unfunctionalized Cu2O(111), ordered monolayer of the phosphonic acid C12H24F3O3P (R-PO(OH)2 → RPO3H* + H*, R = 12,12,12-trifluorododecyl, H* on a surface anion) by rev-vdW-DF2 (remark: not checked against measurements; a non-stoichiometric surface may be more stable; a small difference, which magnifies errors; at one density or more, includes a rearrangement of the surface; at one density or more, a proton has passed between the heads, so the equation gives their average form) -> ΔE per added molecule (2.15 → 3.23 molecules/nm², ΔE < 0 favorable) -3.1 eV